DFT results

formula	symmetry	system	method	remark	calculated E_gap [eV]	observed
C4H12F4O2Se2Sn2	P-1	-	DD-r2SCANH	-	6.33	-
Nb5Te4	I4/m	-0.5% biaxial strain in the (001) plane	PBEsol	-	0.00	-
MgNiPdSc	F-43m	-	PBEsol	-	0.00	-
BiO6PPb	P312	on the lattice of BaBiPO6	CAM-B3LYP	-	5.18	-
cadmoselite (cadmium selenide)	-	+2.25% shear strain between [11-20] and [0001]	PBE0-1/3	-	2.69	unstrained CdSe (hexagonal, P63mc): band gap = 1.8 eV
PbRb2Te2	Ibam	-	PBEsol	-	1.40	-
CsScMnI6	P312	+1.5% biaxial strain in the (0001) plane	r2SCAN	-	2.43	-
trifluoroiodomethane	Cmc2_1	-	rev-vdW-DF2	-	3.09	-
As2Bi2Hf3Sc	P3m1	-	HSE06	-	0.00	-
N5SiZr4	R-3m	-	optPBE-vdW	-	0.00	-
MnNa2S4Sn	I-4	-	PBEsol	-	1.09	NaSn0.5Mn0.5S2 (alloy, trigonal, R-3m): band gap = 0.7 eV
Ge3Si3N8	R3	+1.5% biaxial strain in the (0001) plane	HSE06	-	4.25	-
MnZnGa4O8	F-43m	+2% biaxial strain in the (111) plane, other dimensions held	HSE06	-	2.62	-
In3AlGa2P3Sb3	P31m	on the lattice of In3AlGa2As3Sb3	HSE06	-	0.40	-
neptunium	P4/nmm	+1.2% biaxial strain in the (001) plane	r2SCAN+SOC	-	0.00	unstrained Np (β, P4/nmm): band gap = 0 eV (metallic, no gap)
PbRu2S6	P-31m	at 4 GPa	r2SCAN+SOC	doubtful: so small a gap may close between the k-points	0.09	-
carbon dioxide	P4_2/mnm	-	r2SCAN	-	7.19	-
LiTaO3	R-3c	+6.75% shear strain between [0001] and [1-100]	evGW0@r2SCAN	-	4.80	unstrained LiTaO3 (R3c): band gap = 4.7 eV
IrPt5	C2/m	-	HSE06	-	0.00	-
S4Se2SnTa2	P3m1	-	vdW-DF3-opt2	-	0.00	-
As4GaIn4P	Imm2	-	PBEsol+D3(BJ)	-	0.00	-
Rb2SSb2Se3	P1	-	HSE06	-	2.19	-
K3NbO8	I-42m	-	GW (G₀W₀@PBEsol)	-	5.66	-
AuBa4Pt2Zn	P-6m2	+2.4% biaxial strain in the (11-20) plane	WC	-	0.00	-